DFT results

Within harmonic transition-state theory on rev-vdW-DF2, the Al(C2H5)3Cl + TaCl4 → Al(C2H5)2Cl + Ta(C2H5)Cl4 reaction with all species adsorbed on Al-terminated Al3Ta(110) (remark: this method missed its lab check on barriers; the program warned about an electronic state; the surface itself rearranges) is found to have a base-10 logarithm of the per-site forward rate constant in s⁻¹ at 200 °C and unit coverages of -6.3, a base-10 logarithm of the per-site forward rate constant in s⁻¹ at 300 °C and unit coverages of -3.2 and a base-10 logarithm of the per-site forward rate constant in s⁻¹ at 400 °C and unit coverages of -1.1.